First-principles data

Q: What does r²SCAN give for cubic Rb<sub>2</sub>KIrH<sub>6</sub> (Fm-3m, #225)?
A: The Bader volume averaged over Rb sites is 27.1 Å^3, the Bader volume averaged over K sites is 21.1 Å^3, the Bader volume averaged over Ir sites is 21.2 Å^3 and the Bader volume averaged over H sites is 9.9 Å^3.

Q: What does r²SCAN give for hexagonal SrAgSi (P-6m2, #187)?
A: The bare Drude plasma energy is 4.71 eV, the smallest eigenvalue of the unscreened plasma frequency tensor is 3.26 eV, the first (lowest) plasmon energy is 3.18 eV, the width of the transparency window above the plasmon is 0.00 eV, the plasmonic FOM (−Re ε/Im ε) at 633 nm is 0.30 and the solar absorptance α<sub>s</sub> (opaque) is 45 %.